First-principles data

MACE-MPA-0 (machine-learned potential) predicts that P substituting for Sn in CaSnO3 in R-3 (1 in 8) has a substitution energy of 0.56 eV.

DFT (PBEsol) gives a MgAuZn₂(100) slab in No. 139 (10.1-Å-thick slab) a work function φ of 4.24 eV.

r2SCAN+D3(BJ) gives an isolated sheet of PoSbBr in No. 156 (3-layer slab) a cleaving energy of 0.59 J m⁻².

hybrid DFT (HSE06) predicts that a KZrTe₂(112̄0) slab in No. 160 (8.1-Å-thick slab) has an electronic density of states near the Fermi level (within about 0.2 eV) of 0.413 states/eV per atom.